Co3CuNi4 in Cm; PET-OMat-S (machine-learned potential); lowest zone-centre optic mode frequency (negative when imaginary) 93.74 cm-1
Nb3Pd2 in I4/mmm; PET-OMAD-S (machine-learned potential); lowest zone-centre optic mode frequency (negative when imaginary) 87.53 cm-1